CsInW2O8 (No. 164) was studied in DFT (PBEsol), where its static dielectric constant equals 6.2.
Within rSCAN, Zr2Mo (C2/m) (on the lattice of Ti2Mo) is found to have a near-Fermi-level density of states (DOS, window half-width ≈ 0.2 eV) of 1.083 states/eV per atom and a ⟨v_F⟩ of 4.607 10⁵ m/s.
Within DFT (PBEsol), Cu2MnSiSe4 (No. 121) (constrained to the Cu2CdSiSe4 lattice) is found to have a lowest Γ-point phonon frequency excluding acoustic modes (imaginary reported as negative) of 56.50 cm^-1.
BaSr3CaO5 (No. 8) was studied in DFT (PBEsol), where its E_f equals -2.77 eV atom⁻¹.
Within DFT (r2SCAN), chalcopyrite copper gallium diselenide ((100)-plane biaxial strain: +1%) is found to have a calculated E_g^dir of 0.531 eV. As measured, unstrained CuGaSe2 (chalcopyrite, I-42d) has a band gap of 1.63 eV (298 K, one of two listed values).
Ti4Pt4In2BiSb (No. 82) (uniaxially strained by +4.5% along [110], zero transverse strain) was studied in DFT (r2SCAN) (remark: without LO-TO splitting), where its top zone-centre optical mode equals 241 cm^-1.
ordered Mg0.6Zn0.4O (No. 166) was studied in PET-OMAD-S (machine-learned potential), where its single-crystal elastic constant C44 equals 78.29 GPa, its Poisson's ratio (Voigt–Reuss–Hill average) equals 0.271, its polycrystalline longitudinal elastic wave velocity v_l equals 7.779 km/s, its v_t (polycrystal) equals 4.362 km/s and its Debye temperature from elastic constants equals 682.2 K.
Within hybrid DFT (HSE06), In2STe2 (No. 109) is found to have an atomic volume of 41.3 A^3/atom.
Hf2VMo2 (R-3m) was studied in hybrid DFT (HSE06), where its E_f equals 0.13 eV atom⁻¹.
Li5CuO4 (No. 12) was studied in DFT (PBEsol) (remark: without LO-TO splitting), where its top zone-centre optical mode equals 636 cm^-1.
NaGeO6I (No. 149) was studied in DFT (r2SCAN) (remark: without LO-TO splitting), where its top zone-centre optical mode equals 720 cm^-1.
Within DFT (PBEsol), ordered Cs0.5Rb0.5Br2 (No. 12) (remark: doubtful) is found to have a harmonic mean of the directional hole effective masses of 0.764 m0.
MgZn2SeTe2 (Imm2) (+6.75% shear strain between [100] and [010]) was studied in DFT (PBEsol), where its E_strain equals 4.741 meV/atom and its τ equals 0.820 GPa.
Al6WO12 (No. 148) (at 4 gigapascals) was studied in DFT (PBEsol), where its atomic volume equals 8.9 A^3/atom.
TiAuNiAl (No. 216) was studied in BEEF-vdW (remark: without LO-TO splitting), where its top zone-centre optical mode equals 257 cm^-1.
Within DFT (r2SCAN), ScPdAs (No. 216) is found to have a harmonic mean of the directional hole effective masses of 0.192 m0, an isotropic shear modulus μ (Hill approximation) of 42.31 GPa, a Young's modulus E in the Hill approximation of 113.4 GPa, a single-crystal elastic constant C11 of 151.8 GPa and a single-crystal elastic constant C12 of 101.2 GPa.
Within HLE16, Mg3Zn5S7Se (No. 156) is found to have a conduction-band effective mass of 0.32 m0.
Mg2Zn3Se3Te2 (No. 160) was studied in hybrid DFT (HSE06), where its calculated E_g^dir equals 1.716 eV.
SnSe (P3m1) (-1.2% biaxial strain in the (0001) plane) was studied in DFT (LDA) (remark: doubtful: it relaxed to a cell whose proportions differ from the given one's by over 8%), where its lowest Γ-point phonon frequency excluding acoustic modes (imaginary reported as negative) equals 139.9 cm^-1.
Within PET-OMat-S (machine-learned potential), MgScPt (No. 63) is found to have a lowest Γ-point phonon frequency excluding acoustic modes (imaginary reported as negative) of 76.49 cm^-1.
Mg2Zn2S3Te (No. 65) (constrained to the Mg2Cd2S3Te lattice) was studied in AM05, where its calculated band-gap energy equals 0.00 eV.
Within DFT (r2SCAN), HfTiSn2C4 (No. 156) (remark: without LO-TO splitting) is found to have a top zone-centre optical mode of 736 cm^-1.
Mg3Pb4S7 (R-3m) was studied in DFT (r2SCAN), where its atomic volume equals 22.7 A^3/atom.
LaY3Rh4 (No. 8) was studied in DFT (r2SCAN), where its near-Fermi-level density of states (DOS, window half-width ≈ 0.4 eV) equals 0.406 states/eV per atom, its max. Γ phonon freq. (computed cell) equals 165.3 cm^-1 and its alloy formation enthalpy from the Cmcm parent compounds LaRh and YRh equals 8.131 meV/atom.
NaLiTeO4 (I-4) (+1.6% uniaxial strain along [110]) was studied in evGW0@r2SCAN, where its calculated E_g^dir equals 7.054 eV.
Li2HfZn2In (No. 139) was studied in r2SCAN+SOC, where its near-Fermi-level density of states (DOS, window half-width ≈ 0.4 eV) equals 0.396 states/eV per atom.
In3GaSe2S2 (No. 160) was studied in rVV10, where its bulk modulus B equals 30 GPa.
Within RPA@r2SCAN, MoIr (No. 123) is found to have an E_f of -0.31 eV atom⁻¹.
Within DFT (r2SCAN), Co3PtN (No. 221) ((001)-plane biaxial strain: -2%) (remark: without LO-TO splitting) is found to have a top zone-centre optical mode of 683 cm^-1.
Within DFT (LDA), Y3SiC (No. 221) is found to have a near-Fermi-level density of states (DOS, window half-width ≈ 0.2 eV) of 0.395 states/eV per atom.
Within DFT (r2SCAN), Ga3Al4Sb7 (No. 119) is found to have a mass per unit volume of 4.749 g/cm³, a mean nearest-neighbour distance of 2.665 Å, a unit-cell edge length a of 4.360 Å, a lattice parameter c of 43.03 Å and an average distance from the Sb site to its 4 nearest neighbors of 2.667 Å.
Within DFT (PBEsol), KCdTlCl6 (No. 149) is found to have a static dielectric constant of 7.5.